Compound  System  Theory  Remark  Result
amorphous In-Zn oxide (In:Zn = 5:1)  In atom (bonded to 5 O; 3.17 Å from the defect) at interstitial H (charge +1; as a hydroxyl; nearest metals In at 2.7 Å, Zn at 2.7 Å, In at 2.8 Å, In at 2.9 Å and In at 3.2 Å)  r²SCAN  such values missed their lab check, which had only other elements; a learned potential made the glass; includes a lasting rearrangement of the glass  quadrupole coupling C_Q of ¹¹⁵In 279 MHz; field-gradient asymmetry η 0.45
amorphous indium zinc oxide with an atomic In:Zn ratio of 2:1  In atom (bonded to 5 O; 3.17 Å from the defect) at interstitial H (charge -1; as a hydroxyl; nearest metals Zn at 2.5 Å, In at 2.5 Å, Zn at 2.5 Å, In at 2.9 Å and Zn at 3.1 Å)  HSE06 on r2SCAN geometries  such values missed their lab check, which had only other elements; a learned potential made the glass; it may ionize in a larger cell; metals trap two of the electrons, and in HSE06 such forms are almost never as stable as charge +1  quadrupole coupling C_Q of ¹¹⁵In 132 MHz
amorphous In-Ga oxide (In:Ga = 3:1)  In atom (bonded to 6 O at 2.08 to 2.44 Å), defect-free, quenched sample 8  r2SCAN with semicore states  such values missed their lab check, which had only other elements; a learned potential made the glass  quadrupole coupling C_Q of ¹¹⁵In 194 MHz
amorphous In-Zn oxide (In:Zn = 1:5)  In atom (bonded to 5 O; 3.69 Å from the defect) at an O vacancy holding one H (charge +1; as H on metal; the missing O was bonded to 4 Zn; nearest metals Zn at 1.9 Å, Zn at 2.0 Å, Zn at 2.1 Å, Zn at 2.1 Å and Zn at 3.5 Å)  r²SCAN  such values missed their lab check, which had only other elements; a learned potential made the glass  quadrupole coupling C_Q of ¹¹⁵In 237 MHz; field-gradient asymmetry η 0.63
In2O3 (amorphous)  In atom (bonded to 6 O; 3.62 Å from the defect) at interstitial H (charge +1; as a hydroxyl; nearest metals In at 2.6 Å, In at 2.6 Å, In at 2.6 Å, In at 2.7 Å and In at 2.8 Å)  HSE06 on r2SCAN geometries  such values missed their lab check, which had only other elements; a learned potential made the glass  quadrupole coupling C_Q of ¹¹⁵In 178 MHz
amorphous indium zinc oxide with an atomic In:Zn ratio of 1:1  In atom (with a share of the trapped electrons; neighbours O at 2.17, 2.18, 2.28, 2.31 and 2.44 Å; nearest metal In at 2.78 Å; 4.45 Å from the defect) at interstitial H (charge -1; as a hydroxyl; nearest metals In at 2.5 Å, In at 2.5 Å, In at 2.7 Å, Zn at 2.8 Å and In at 2.9 Å)  HSE06 on r2SCAN geometries  such values missed their lab check, which had only other elements; a learned potential made the glass; it may ionize in a larger cell; metals trap two of the electrons, and in HSE06 such forms are almost never as stable as charge +1  quadrupole coupling C_Q of ¹¹⁵In -262 MHz; field-gradient asymmetry η 0.65
amorphous oxide with a metal composition of In:Ga:Zn = 4:1:1  In atom (bonded to 6 O at 2.14 to 2.48 Å), quenched sample no. 7, free of defects  LAK on r2SCAN geometries  such values missed their lab check, which had only other elements; a learned potential made the glass  quadrupole coupling C_Q of ¹¹⁵In 178 MHz
amorphous oxide with a metal composition of In:Ga:Zn = 3:2:1  In atom (with a share of the trapped electrons; neighbours O at 2.18, 2.21, 2.23 and 2.32 Å; nearest metal In at 3.19 Å; 1.69 Å from the defect) at an O vacancy (charge 0; the missing O was bonded to 3 In; nearest metals In at 1.7 Å, In at 2.0 Å, In at 2.3 Å, Ga at 3.0 Å and Ga at 3.5 Å)  HSE06 on r2SCAN geometries  such values missed their lab check, which had only other elements; a learned potential made the glass  quadrupole coupling C_Q of ¹¹⁵In -118 MHz; field-gradient asymmetry η 0.38
amorphous indium gallium oxide with an atomic In:Ga ratio of 2:1  In atom (bonded to 6 O; 3.38 Å from the defect) at an O vacancy holding two H (charge 0; as two H on metals; the missing O was bonded to 4 In; nearest metals In at 2.2 Å, In at 2.2 Å, In at 2.3 Å, In at 2.4 Å and Ga at 3.7 Å)  r²SCAN  such values missed their lab check, which had only other elements; a learned potential made the glass; the sign means little, as η is near 1  quadrupole coupling C_Q of ¹¹⁵In -94 MHz; field-gradient asymmetry η 0.90
amorphous oxide with a metal composition of In:Ga:Zn = 5:1:3  In atom (bonded to 5 O; 2.54 Å from the defect) at interstitial H (charge +1; as a hydroxyl; nearest metals Ga at 2.3 Å, In at 2.5 Å, Ga at 2.8 Å, In at 2.9 Å and Zn at 3.0 Å)  HSE06 on r2SCAN geometries  such values missed their lab check, which had only other elements; a learned potential made the glass; includes a lasting rearrangement of the glass  quadrupole coupling C_Q of ¹¹⁵In 222 MHz
amorphous In-Ga-Zn oxide (In:Ga:Zn = 2:1:3)  In atom (bonded to 5 O; to 6 O without the defect; 2.48 Å from the defect) at an O vacancy holding two H (charge 0; as two H on metals; the missing O was bonded to 3 In and 1 Zn; nearest metals In at 2.0 Å, Zn at 2.3 Å, In at 2.5 Å, In at 2.5 Å and Zn at 2.6 Å)  r²SCAN  such values missed their lab check, which had only other elements; a learned potential made the glass  quadrupole coupling C_Q of ¹¹⁵In 210 MHz; field-gradient asymmetry η 0.46
amorphous indium gallium oxide with an atomic In:Ga ratio of 1:2  In atom (bonded to 6 O at 2.08 to 2.39 Å), quenched sample no. 3, free of defects  r2SCAN with semicore states  such values missed their lab check, which had only other elements; a learned potential made the glass  quadrupole coupling C_Q of ¹¹⁵In -138 MHz
amorphous oxide with a metal composition of In:Ga:Zn = 3:1:1  In atom (bonded to 6 O at 2.15 to 2.28 Å), quenched sample no. 6, free of defects  LAK on r2SCAN geometries  such values missed their lab check, which had only other elements; a learned potential made the glass  quadrupole coupling C_Q of ¹¹⁵In -101 MHz
amorphous oxide with a metal composition of In:Ga:Zn = 5:1:6  In atom (neighbours O at 2.11, 2.11, 2.12, 2.18 and 2.18 Å; nearest metal Zn at 3.02 Å; 2.19 Å from the defect) at an O vacancy (charge +2; the missing O was bonded to 2 In and 2 Zn; nearest metals Zn at 2.1 Å, In at 2.2 Å, In at 2.3 Å, Zn at 2.4 Å and Zn at 3.2 Å)  HSE06 on r2SCAN geometries  such values missed their lab check, which had only other elements; a learned potential made the glass  quadrupole coupling C_Q of ¹¹⁵In 255 MHz; field-gradient asymmetry η 0.66